first transition state in the aqueous cleavage of the Si-O bond of Si(OH)3-OSO2OH (a cluster model of SiO2 in sulfuric acid) by H2PO4⁻, 3 further explicit waters, etchant at 1 mol/L, associative path; at this point: Si-O forms | B3LYP-D4/C-PCM | Si-O distance (bond to the leaving group): 1.700 Å | magnitude of the imaginary frequency: 100 cm-1 | Si-O distance (forming bond): 2.436 Å | angle between the forming bond and the bond to the leaving group: 175 degrees
transition state in the aqueous cleavage of the Si-O bond of Si(CH3)(OH)2-OSiH3 (a cluster model of a low-k organosilicate) by water, 1 further explicit water, in pure water, direct path with no adduct; at this point: Si-O forms, Si-O breaks and 2 H transfers | B3LYP-D4/C-PCM | Si-O distance (bond to the leaving group): 1.858 Å | magnitude of the imaginary frequency: 438 cm-1 | Si-O distance (forming bond): 1.746 Å | angle between the forming bond and the bond to the leaving group: 85 degrees
first transition state in the aqueous cleavage of the Si-O bond of SiF3-OTi(OH)3 (a cluster model of a silicate of Ti) by F⁻, 3 further explicit waters, etchant at 1 mol/L, associative path; at this point: Si-F forms | B3LYP-D4/C-PCM | Si-O distance (bond to the leaving group): 1.569 Å | magnitude of the imaginary frequency: 82 cm-1 | Si-F distance (forming bond): 2.487 Å | angle between the forming bond and the bond to the leaving group: 82 degrees
first saddle point on the reaction path for Si–O bond rupture by H3PO4 in water-solvated Si(OH)2F-OSiH3 (cluster model for SiO2), 2 further explicit waters, etchant at 1 mol/L, associative path; at this point: Si-O forms | B3LYP-D4/C-PCM | Si-O distance (bond to the leaving group): 1.616 Å | magnitude of the imaginary frequency: 148 cm-1 | Si-O distance (forming bond): 2.337 Å | angle between the forming bond and the bond to the leaving group: 81 degrees
first transition state for Si-O bond cleavage by H3PO4 with H3O⁺ in the SiO2 cluster model Si(OSiH3)(OH)F-OSiH3 in water, 3 further explicit waters, etchant at 1 mol/L, its parts already together, associative path; at this point: Si-O forms | B3LYP-D4/C-PCM | Si-O distance (bond to the leaving group): 1.640 Å | magnitude of the imaginary frequency: 95 cm-1 | Si-O distance (forming bond): 2.199 Å | angle between the forming bond and the bond to the leaving group: 84 degrees
intermediate in the aqueous cleavage of the Si-O bond of Si(GeH3)3-OH (a cluster model of SiGe) by water, 3 further explicit waters, in pure water, associative path; at this point: adduct | B3LYP-D4/C-PCM | Si-O distance (bond to the leaving group): 1.828 Å
second transition state in the aqueous cleavage of the Si-O bond of Si(OH)3-OH by acid hydrolysis with H3O⁺, 6 further explicit waters, etchant at 1 mol/L, associative path; at this point: H transfer | B3LYP-D4/C-PCM | Si-O distance (bond to the leaving group): 1.872 Å | magnitude of the imaginary frequency: 552 cm-1
the second intermediate in the aqueous cleavage of the Si-O bond of SiF3-OHf(OH)3 (a cluster model of a silicate of Hf) by HF, 3 further explicit waters, etchant at 1 mol/L, associative path; at this point: adduct | B3LYP-D4/C-PCM | Si-O distance (bond to the leaving group): 1.691 Å
gas-phase reaction SiHCl2OH + H2O → SiHCl(OH)2 + HCl | ωB97X-D3(BJ) | Si-O distance (new bond in the first product): 1.63 Å | Si-O Mayer bond order (new bond in the first product): 1.24 | Hirshfeld charge on the Si in the first product: 0.47 e | H-Cl distance (new bond in the second product): 1.28 Å | H-Cl Mayer bond order (new bond in the second product): 0.99
reaction intermediate for Si–O bond cleavage by OH⁻ in the SiO2 cluster model Si(OSiH3)(OH)2-OSiH3 in aqueous solution, 2 further explicit waters, etchant at 1 mol/L, associative path; at this point: adduct | B3LYP-D4/C-PCM | Si-O distance (bond to the leaving group): 1.769 Å
intermediate in the aqueous cleavage of the Si-O bond of Si(OH)3-OAl(OH)2(H2O) (a cluster model of a silicate of Al) by H3PO4, 3 further explicit waters, etchant at 1 mol/L, associative path; at this point: adduct | B3LYP-D4/C-PCM | Si-O distance (bond to the leaving group): 1.743 Å
third transition state in the aqueous cleavage of the Si-O bond of Si(OH)-O at a corner of the cube Si8O12, whose other corners bear H (a cluster model of SiO2) by acid hydrolysis with H3O⁺, 3 further explicit waters, etchant at 1 mol/L, associative path; at this point: Si-O breaks | B3LYP-D4/C-PCM | Si-O distance (bond to the leaving group): 2.212 Å | magnitude of the imaginary frequency: 116 cm-1
the second transition state in the aqueous cleavage of the Si-O bond of Si(OH)3-OPO(OH)2 (a cluster model of phosphosilicate glass) by F⁻ with NH4⁺, 3 further explicit waters, etchant at 1 mol/L, its parts already together, associative path; at this point: Si-O breaks | B3LYP-D4/C-PCM | Si-O distance (bond to the leaving group): 2.255 Å | magnitude of the imaginary frequency: 149 cm-1
Int-1 of the acidic (H3O⁺) hydrolysis of Si–O in the SiO2 model cluster SiF3–OSi(OH)3 (aqueous), 2 further explicit waters, etchant at 1 mol/L, associative path; at this point: adduct | B3LYP-D4/C-PCM | Si-O distance (bond to the leaving group): 1.633 Å
the second transition state in the aqueous cleavage of the Si-O bond of SiF3-OAl(OH)2(H2O) (a cluster model of a silicate of Al) by HF, 3 further explicit waters, etchant at 1 mol/L, associative path; at this point: H transfer | B3LYP-D4/C-PCM | Si-O distance (bond to the leaving group): 1.678 Å | magnitude of the imaginary frequency: 495 cm-1
second transition state in the aqueous cleavage of the Si-O bond of SiF-O at a corner of the prism Si6O9, on the edge between its two triangles, whose other corners bear H (a cluster model of SiO2) by OH⁻, 3 further explicit waters, etchant at 1 mol/L, associative path; at this point: Si-O breaks | B3LYP-D4/C-PCM | Si-O distance (bond to the leaving group): 2.401 Å | magnitude of the imaginary frequency: 135 cm-1
intermediate in the aqueous cleavage of the Si-O bond of Si(CH=CH2)(CH3)2-OSiH3 (a cluster model of a silylated oxide or low-k film) by OH⁻, 3 further explicit waters, etchant at 1 mol/L, associative path; at this point: adduct | B3LYP-D4/C-PCM | Si-O distance (bond to the leaving group): 1.960 Å
gas-phase reaction SiH3N(CH3)2 + CH3CH(CH3)OH → SiH3OCH(CH3)2 + HN(CH3)2 | ωB97X-D3(BJ) | Si-O distance (new bond in the first product): 1.64 Å | Si-O Mayer bond order (new bond in the first product): 1.13 | Hirshfeld charge on the Si in the first product: 0.37 e | H-N distance (new bond in the second product): 1.01 Å | H-N Mayer bond order (new bond in the second product): 0.98
the first intermediate in the aqueous cleavage of the Si-O bond of Si(NH2)(OH)2-OSiH3 (a cluster model of silicon oxynitride) by H3PO4 with H3O⁺, 3 further explicit waters, etchant at 1 mol/L, its parts already together, associative path; at this point: adduct | B3LYP-D4/C-PCM | Si-O distance (bond to the leaving group): 1.663 Å
first Si-O hydrolysis transition state (SiO2 cluster model Si(OSiH3)F2-OSiH3, aqueous), 4 further explicit waters, in pure water, associative path; at this point: Si-O forms | B3LYP-D4/C-PCM | Si-O distance (bond to the leaving group): 1.609 Å | magnitude of the imaginary frequency: 158 cm-1 | Si-O distance (forming bond): 2.338 Å | angle between the forming bond and the bond to the leaving group: 82 degrees
the second transition state in the aqueous cleavage of the Si-O bond of Si(OH)3-OSi(OH)3 (a cluster model of SiO2) by acid hydrolysis with H3O⁺, 6 further explicit waters, etchant at 1 mol/L, associative path; at this point: Si-O breaks and 2 H transfers | B3LYP-D4/C-PCM | Si-O distance (bond to the leaving group): 1.993 Å | magnitude of the imaginary frequency: 132 cm-1
first transition state in the aqueous cleavage of the Si-O bond of Si(OSi(OH)3)F2-OSi(OH)3 (a cluster model of SiO2) by HF2⁻, 3 further explicit waters, etchant at 1 mol/L, associative path; at this point: Si-F forms | B3LYP-D4/C-PCM | Si-O distance (bond to the leaving group): 1.610 Å | magnitude of the imaginary frequency: 211 cm-1 | Si-F distance (forming bond): 2.298 Å | angle between the forming bond and the bond to the leaving group: 83 degrees